Calculated properties

an optimally tuned hybrid (PBE-based) predicts that BiNa2O6Sb (R3) has a tuned short-range Fock exchange fraction α of 23.3 % and a spread of the Wannier function used for tuning of 2.42 Å².
r2SCAN gives H8Rh2Ru (P4/mmm) a density ρ of 7.17 g/cc, a formation energy with respect to competing phases of 21 meV atom⁻¹, an E_coh of 3.25 eV per atom and a density of states at the Fermi level of 0.09 per eV per atom.